At the r2SCAN on r2SCAN+rVV10 geometries level, a surface Hf atom (bonded to 6 O and N; 1.6 Å below the surface's top heavy atom; one of 4 alike) of aminated (001) surface of monoclinic HfO2 with 3.8 bridging NH2 and 3.8 bridging OH groups per nm² (remark: the surface is metastable, as it has a lower form) shows a ground-state q_Bader(Hf) of 2.62 e and a Q_Bader of Hf (final state, incl. core-hole charge) of 2.75 e.
According to r2SCAN on r2SCAN+rVV10 geometries, a Hf atom (in a molecule with no bond to the surface; bonded to O and 11 C) of intact adsorbed Hf(MeCp)2Me(OMe) on a-SiO2 (4.1 Si-CH3/nm²) (adsorbed at an areal density of 0.69/nm²) (remark: one small patch, and a learned potential made the glass) has a ground-state q_Bader(Hf) of 2.21 e, a Q_Bader of Hf (final state, incl. core-hole charge) of 2.12 e and an adsorbate Bader electron gain in the core-hole state (overstates charge transfer) of 0.04.
According to r2SCAN meta-GGA, Y on the Zr site (Y_Zr) in HZO (Pc) (polar orthorhombic phase, Hf and Zr in alternate (001) planes, charge -1, atom: Hf with 7 O at 2.04 to 2.28 Å, 3.7 Å from the defect) has a Hf Bader charge q (ground state) of 2.64 e and a Δq_Bader(Hf) relative to the pristine bulk of -0.02 e.